1. Rb₃Tl₃PbCl₈ (R3̄m, #166): r²SCAN shifted to the HSE06 gap + SOC photon energy at which the direct absorption coefficient reaches 1 μm⁻¹ 4.29 eV, calculated absorption threshold measured from the band-gap energy 0.13 eV, photon energy at which the direct absorption coefficient reaches 10 μm⁻¹ 4.50 eV, direct optical absorption coefficient α at λ = 589 nm 0.00 per μm, photovoltaic efficiency limit of a 0.5 μm film from direct optical transitions 0.0 %
2. RbLiPbCl₄ (P2₁/m, #11): r²SCAN+rVV10 shifted to the HSE06 gap photon energy at which the direct absorption coefficient reaches 1 μm⁻¹ 5.06 eV, calculated absorption threshold measured from the band-gap energy 0.09 eV, photon energy at which the direct absorption coefficient reaches 10 μm⁻¹ 5.18 eV, direct optical absorption coefficient α at λ = 589 nm 0.00 per μm, photovoltaic efficiency limit of a 0.5 μm film from direct optical transitions 0.0 %
3. C₁₈H₁₄Te (C2/c, #15): r²SCAN+rVV10 shifted to the HSE06 gap photon energy at which the direct absorption coefficient reaches 1 μm⁻¹ 3.45 eV, calculated absorption threshold measured from the band-gap energy 0.18 eV, photon energy at which the direct absorption coefficient reaches 10 μm⁻¹ 4.14 eV, direct optical absorption coefficient α at λ = 589 nm 0.00 per μm, photovoltaic efficiency limit of a 0.5 μm film from direct optical transitions 1.6 %
4. Tl₂CaP₄O₁₂ (I4̄, #82): r²SCAN shifted to the HSE06 gap photon energy at which the direct absorption coefficient reaches 1 μm⁻¹ 5.87 eV, calculated absorption threshold measured from the band-gap energy 0.32 eV, photon energy at which the direct absorption coefficient reaches 10 μm⁻¹ 5.88 eV, direct optical absorption coefficient α at λ = 589 nm 0.00 per μm, photovoltaic efficiency limit of a 0.5 μm film from direct optical transitions 0.0 %
5. C₁₀H₈CdCl₂N₂ (Pban, #50): r²SCAN+rVV10 shifted to the HSE06 gap photon energy at which the direct absorption coefficient reaches 1 μm⁻¹ 4.31 eV, calculated absorption threshold measured from the band-gap energy 0.38 eV, photon energy at which the direct absorption coefficient reaches 10 μm⁻¹ 5.02 eV, direct optical absorption coefficient α at λ = 589 nm 0.00 per μm, photovoltaic efficiency limit of a 0.5 μm film from direct optical transitions 0.0 %
6. Rb₂LiSbS₄ (Fddd, #70): r²SCAN+rVV10 shifted to the HSE06 gap photon energy at which the direct absorption coefficient reaches 1 μm⁻¹ 3.37 eV, calculated absorption threshold measured from the band-gap energy 0.30 eV, photon energy at which the direct absorption coefficient reaches 10 μm⁻¹ 3.72 eV, direct optical absorption coefficient α at λ = 589 nm 0.00 per μm, photovoltaic efficiency limit of a 0.5 μm film from direct optical transitions 1.9 %
7. CaHAt (P4/nmm): r²SCAN+rVV10 shifted to the HSE06 gap photon energy at which the direct absorption coefficient reaches 1 μm⁻¹ 4.05 eV, calculated absorption threshold measured from the band-gap energy 0.45 eV, photon energy at which the direct absorption coefficient reaches 10 μm⁻¹ 4.35 eV, direct optical absorption coefficient α at λ = 589 nm 0.00 per μm, photovoltaic efficiency limit of a 0.5 μm film from direct optical transitions 0.0 %
8. Na2TlSbCl6 (R3): r²SCAN shifted to the HSE06 gap + SOC photon energy at which the direct absorption coefficient reaches 1 μm⁻¹ 3.74 eV, calculated absorption threshold measured from the band-gap energy 0.04 eV, photon energy at which the direct absorption coefficient reaches 10 μm⁻¹ 3.98 eV, direct optical absorption coefficient α at λ = 589 nm 0.00 per μm, photovoltaic efficiency limit of a 0.5 μm film from direct optical transitions 0.4 %
9. AcHIBr (R3m, #160): r²SCAN+rVV10 shifted to the HSE06 gap photon energy at which the direct absorption coefficient reaches 1 μm⁻¹ 4.84 eV, calculated absorption threshold measured from the band-gap energy 0.14 eV, photon energy at which the direct absorption coefficient reaches 10 μm⁻¹ 5.07 eV, direct optical absorption coefficient α at λ = 589 nm 0.00 per μm, photovoltaic efficiency limit of a 0.5 μm film from direct optical transitions 0.0 %
10. CsInSn2F8 (P-1): r²SCAN shifted to the HSE06 gap photon energy at which the direct absorption coefficient reaches 1 μm⁻¹ 4.63 eV, calculated absorption threshold measured from the band-gap energy 0.21 eV, photon energy at which the direct absorption coefficient reaches 10 μm⁻¹ 4.80 eV, direct optical absorption coefficient α at λ = 589 nm 0.00 per μm, photovoltaic efficiency limit of a 0.5 μm film from direct optical transitions 0.0 %
11. C13H9ClF5N (Pc): r²SCAN+rVV10 shifted to the HSE06 gap photon energy at which the direct absorption coefficient reaches 1 μm⁻¹ 5.43 eV, calculated absorption threshold measured from the band-gap energy 0.13 eV, photon energy at which the direct absorption coefficient reaches 10 μm⁻¹ 5.49 eV, direct optical absorption coefficient α at λ = 589 nm 0.00 per μm, photovoltaic efficiency limit of a 0.5 μm film from direct optical transitions 0.0 %
12. YVF₅ (C2/c, #15): r²SCAN+U shifted to the HSE06 gap photon energy at which the direct absorption coefficient reaches 1 μm⁻¹ 4.88 eV, calculated absorption threshold measured from the band-gap energy 1.09 eV, photon energy at which the direct absorption coefficient reaches 10 μm⁻¹ 4.98 eV, direct optical absorption coefficient α at λ = 589 nm 0.00 per μm, photovoltaic efficiency limit of a 0.5 μm film from direct optical transitions 0.0 %
13. Ra₃SrCa₂Mo₂O₁₂ (P4̄m2, #115): r²SCAN shifted to the HSE06 gap photon energy at which the direct absorption coefficient reaches 1 μm⁻¹ 3.86 eV, calculated absorption threshold measured from the band-gap energy 0.42 eV, photon energy at which the direct absorption coefficient reaches 10 μm⁻¹ 3.99 eV, direct optical absorption coefficient α at λ = 589 nm 0.00 per μm, photovoltaic efficiency limit of a 0.5 μm film from direct optical transitions 0.4 %
14. RbHg₂InS₄ (I222, #23): r²SCAN+rVV10 shifted to the HSE06 gap photon energy at which the direct absorption coefficient reaches 1 μm⁻¹ 3.09 eV, calculated absorption threshold measured from the band-gap energy 0.39 eV, photon energy at which the direct absorption coefficient reaches 10 μm⁻¹ 3.87 eV, direct optical absorption coefficient α at λ = 589 nm 0.00 per μm, photovoltaic efficiency limit of a 0.5 μm film from direct optical transitions 3.7 %
15. RbMn(SO4)2 (C2/m): r²SCAN+U shifted to the HSE06 gap photon energy at which the direct absorption coefficient reaches 1 μm⁻¹ 3.09 eV, calculated absorption threshold measured from the band-gap energy 0.03 eV, photon energy at which the direct absorption coefficient reaches 10 μm⁻¹ 3.75 eV, direct optical absorption coefficient α at λ = 589 nm 0.00 per μm, photovoltaic efficiency limit of a 0.5 μm film from direct optical transitions 2.8 %
16. CsCaNdBr₆ (P3̄1c, #163): r²SCAN+rVV10 shifted to the HSE06 gap (remark: 4f levels left out) photon energy at which the direct absorption coefficient reaches 1 μm⁻¹ 5.70 eV, calculated absorption threshold measured from the band-gap energy 0.01 eV, photon energy at which the direct absorption coefficient reaches 10 μm⁻¹ 5.77 eV, direct optical absorption coefficient α at λ = 589 nm 0.00 per μm, photovoltaic efficiency limit of a 0.5 μm film from direct optical transitions 0.0 %